DFT results

Crystal, Space group, System, Functional, Remark, Result
Pt2Zr3Si4, "C2/m, no. 12", +1.5% biaxial strain in the (010) plane, BLYP, -, "N(E) within ~0.2 eV of E_F 0.334 states/eV per atom; strain energy 4.380 meV atom⁻¹; average in-plane normal stress (+ tensile, − compressive) 2.500 GPa"
Hf3PO, "Cmcm, no. 63", on the lattice of Hf3PN, optPBE-vdW, -, N(E) within ~0.2 eV of E_F 0.541 states/eV per atom
FeWNb6, "Amm2, no. 38", -, BEEF-vdW, -, N(E) within ~0.2 eV of E_F 0.818 states/eV per atom
Ge7C, "P-43m, no. 215", +1.6% biaxial strain in the (111) plane, PBEsol+D3(BJ), -, N(E) within ~0.2 eV of E_F 0.093 states/eV per atom
Ag5Au3, P4/mmm, -, DFT-PBEsol, -, N(E) within ~0.2 eV of E_F 0.248 states/eV per atom
CoRuAcO6, "P312, no. 149", -3% biaxial strain in the (10-10) plane, DFT-PBEsol, -, "N(E) within ~0.2 eV of E_F 0.518 states/eV per atom; near-E_F spin polarization 46.51 %; maximum spin magnetic moment on a single atom 1.162 μ_B; strain energy 14.20 meV atom⁻¹; average in-plane normal stress (+ tensile, − compressive) -5.602 GPa"
Al6CuIr3, "P3m1, no. 156", -1% biaxial strain in the (0001) plane, DFT-PBEsol, -, "N(E) within ~0.2 eV of E_F 0.379 states/eV per atom; strain energy 2.912 meV atom⁻¹; average in-plane normal stress (+ tensile, − compressive) -3.041 GPa"
SnCd4Se2Te3, "R-3m, no. 166", -, WC, doubtful, N(E) within ~0.2 eV of E_F 0.263 states/eV per atom